Computed values

Q: What does DFT-HSE06 give for N on As's site next to a vacancy of Ga in zinc-blende GaAs [F-43m] (remark: v_Ga can rearrange into a lower defect)?
A: The binding energy E_b (p-type limit, E_F = E_v, > 0 is attractive) is 0.17 eV, the binding energy E_b (E_F = E_v + E_g/2, > 0 is attractive) is 0.48 eV, the binding energy E_b (n-type limit, E_F = E_c, > 0 is attractive) is 0.50 eV and the binding energy E_b (neutral pair from neutral constituents, > 0 is attractive) is 0.17 eV.

Task: estimate the r²SCAN with HSE06 band edges result for Ba vacancy in Ba2PtZrO6 [Fm-3m] (in the growth that favours it most) (remark: further charges may be stable).
Answer: E_f(q = -1, E_F = E_VBM) 4.09 eV and E_f(q = -2, E_F = E_VBM) 4.58 eV

Q: What does DFT-r2SCAN give for the (1 1 0) ZrF4 surface [P21/c] (top layer a half layer of F, then F, a half layer of F and F)?
A: The surface energy is 0.45 J m⁻².

Task: estimate the DFT-HSE06 result for the (1 1 0) AlInN2 surface [Pmc21] (top layer AlInN2, then AlInN2, from the bulk band edges).
Answer: E_vac − E_CBM 3.38 eV

Task: estimate the r²SCAN+rVV10 result for Ni3P2Se8 [P-3m1].
Answer: exfoliation energy normalised by in-plane area 28.2 meV/Å^2, per-atom exfoliation energy 97 meV per atom, ionisation energy of the monolayer 5.79 eV, single-layer electron affinity 4.83 eV and layer thickness between outermost atomic planes 9.15 Å

Task: estimate the DFT-HSE06 result for the (2 0 -1) Al2Ag2Se3S surface [C2] (top layer Se, then Al, from the bulk band edges).
Answer: E_vac − E_CBM 4.07 eV

Q: What does DFT-r2SCAN give for the (0 3 1) InIr2RhMg2Y3 surface [Amm2] (top layer a half layer of Mg, then MgIn)?
A: The workfunction is 3.70 eV.

Task: estimate the DFT-HSE06 result for K replacing Sn complexed with a vacant O site in alpha-SnO.
Answer: total magnetic moment in charge state +1 0 μB

Task: estimate the DFT-HSE06 result for F replacing O in DyRbO2 [R-3m] (remark: 4f levels left out).
Answer: charge-state transition level (1+/0) referenced to the VBM 5.04 eV and charge-state transition level (1+/0) under the CBM 0.04 eV

Q: What does r²SCAN+rVV10 with HSE06 band edges give for Pr replacing Ba in MgBa2As2 [Cmc21] (Wyckoff 4a (0, 0.04, 0), at the chemical potential limit that most favors the defect)?
A: The E_f(q = +1, E_F = E_VBM) is -0.80 eV and the E_f(q = 0, E_F = E_VBM) is 0.63 eV.

Task: estimate the DFT-r2SCAN result for the (1 3 2) Rh2Ca13 surface [P-1] (top layer Rh2Ca13, then Rh2Ca13).
Answer: outward shift δz of outer Rh atoms with respect to mid-slab -0.22 Å

Task: estimate the DFT-HSE06 result for a vacant S site in BeCdS2 [Pna21] (position 4a, x/a = 0.11, y/b = 0.15, z/c = 0.59).
Answer: charge-state transition level (2+/0) referenced to the VBM 1.65 eV and charge-state transition level (2+/0) under the CBM 1.95 eV